r2SCAN+U run on Ca₂LaUO₆ in Pc, no. 7 finished: effective mass of electrons at an angle of 4° to the normal of the ab plane = 2.6 m_0, electron effective mass m_e* along the b direction = 4.0 m_0, electron effective mass along a direction 4° from [100] = 5.3 m_0
r2SCAN+rVV10 run on K₂SiSe₃ in C2/m, no. 12 finished: electron effective mass m_e* along the b direction = 0.57 m_0, effective electron mass at 22° to the [101] direction = 0.63 m_0, effective electron mass m*_e (∥ [101̄]) = 2.4 m_0
r²SCAN run on SrCa3U2N6 in C2/m finished: electron mass parallel to the c-axis = 0.62 m_0, electron effective mass m_e* along the b direction = 1.2 m_0, m_e* (⊥ bc) = 1.6 m_0
r²SCAN run on NaPbIF2 in Cmcm finished: electron mass parallel to the c-axis = 0.51 m_0, a-axis electron effective mass = 0.77 m_0, electron effective mass m_e* along the b direction = 1.6 m_0
r2SCAN+rVV10 run on SrEu₂I₆ in P3̄1m, no. 162 finished: m_e* in the ab plane = 0.53 m_0, electron mass parallel to the c-axis = 1.1 m_0
r2SCAN+U+rVV10 run on LiMnCl₄ in P1̄, no. 2 finished: effective electron mass at 3° to the [110] direction = 1.4 m_0, conduction-band effective mass at 23° from the c axis = 8.2 m_0, effective mass of conduction electrons along a direction inclined 34° to the reciprocal lattice vector a* = 19 m_0
r2SCAN+rVV10 run on C₁₃H₁₃Cl₂CuN₃OS in P1̄, no. 2 finished: conduction-band effective mass at 16° to the b direction = 25 m_0
r2SCAN+U run on SrMn3(CO3)4 in R32 finished: m_e* in the ab plane = 1.4 m_0, electron mass parallel to the c-axis = 3.0 m_0